First-principles data

Formula; Space group; Case; Theory; Density of states within about 0.2 eV of the Fermi level [states/eV per atom]
ZrAuZn2; F-43m; (110) surface, 4.5 Å film; r2SCAN; 0.678
intermetallic Pt3Ag2; -; (0001)-oriented film, about 12 Å thick; rev-vdW-DF2; 0.668
cubic Ni6Zn2C (nickel zinc carbide); Fm-3m, cubic; (111) surface, 4.2 Å film; PBEsol; 0.872
orthorhombic YPt2Si (yttrium platinum silicide); Pnma, orthorhombic; (100) surface, 7.3 Å film; r²SCAN+SOC; 0.671